Computed values

Compound & Space group & Case & Method & Remark & Gallium-69 contact hyperfine constant [MHz] & Axial hyperfine coupling constant b of ⁶⁹Ga (with A∥ = a + 2b) [MHz] \\
\hline
wurtzite GaN & P63mc & F on N's site next to Li on Ga's site, charge +1, spin 1/2, about Cs symmetry, nucleus: Ga with 4 N at 1.93 to 1.94 Å, 1.94 Å from the atom with the most spin & PBEsol on HSE06 geometries & the isotropic part lacks core polarization & -69.9 & 2.02 \\
monoclinic gallium oxide & - & Ta dopant on a Ga site, charge +1, spin 1/2, on the Ga site with 6 O at a mean 2.00 Å, about Cs symmetry, nucleus: Ga with 6 O at 1.91 to 2.08 Å, 3.14 Å from the atom with the most spin, mean of 2 alike & HSE & sensitive to the k-mesh; the isotropic part lacks core polarization & 316 & 2.85 \\